Computed values

A15 V3Co, neutral missing Co atom, supercell size: 32 atoms; PBEsol; mean outward relaxation of the nearest neighbours around the defect: 0.012 angstrom; maximum host-atom displacement Δr_max: 0.015 angstrom
Ga3P2As (#44), neutral Ga-on-As antisite defect, supercell size: 30 atoms; PBEsol; mean outward relaxation of the nearest neighbours around the defect: -0.009 angstrom; maximum host-atom displacement Δr_max: 0.112 angstrom
ScGa2N3 (#156), neutral missing Ga atom (site 2 of 4), supercell size: 48 atoms; LDA; mean outward relaxation of the nearest neighbours around the defect: 0.232 angstrom; maximum host-atom displacement Δr_max: 0.244 angstrom
CdZn2Se3 (#156), neutral missing Cd atom (site 1 of 2), supercell size: 48 atoms; r2SCAN; mean outward relaxation of the nearest neighbours around the defect: -0.235 angstrom; maximum host-atom displacement Δr_max: 0.249 angstrom